* Al4PAs2Sb (Cmmm, #65): DFT-PBEsol density of states N(E) averaged over approximately E_F ± 0.4 eV 0.355 states/eV per atom
* fcc iridium (Fm-3m, #225), point defect v_Ir[0], 27-atom supercell: DFT-PBE density of states N(E) averaged over approximately E_F ± 0.4 eV 1.046 states/eV per atom
* MnFeCo3Ni3 (P-4m2), Cu substituting for Co (next to 4 Co, 4 Fe and 4 Ni), 16.7% Cu: AM05 density of states N(E) averaged over approximately E_F ± 0.4 eV 1.156 states/eV per atom, spin polarization ratio near the Fermi energy -9.44 %, net magnetic moment of the simulation cell (spin only) 21.23 μ_B, largest on-site spin moment 2.719 μ_B
* CuGaSe2 (P3m1): DFT-PBEsol density of states N(E) averaged over approximately E_F ± 0.4 eV 0.205 states/eV per atom
* MoW3Te8 (Pm, #6): r2SCAN+rVV10 density of states N(E) averaged over approximately E_F ± 0.4 eV 0.270 states/eV per atom
* Cu2SrO3 (Pmmn, #59): DFT-PBEsol density of states N(E) averaged over approximately E_F ± 0.4 eV 0.307 states/eV per atom
* TiTaSi4 (Amm2), neutral Si vacancy (site 1 of 4), 30-atom cell: DFT-PBEsol density of states N(E) averaged over approximately E_F ± 0.4 eV 0.317 states/eV per atom
* NbScSi4 (I4/mmm, #139), point defect C_i[0], 24-atom supercell: DFT-PBEsol density of states N(E) averaged over approximately E_F ± 0.4 eV 0.456 states/eV per atom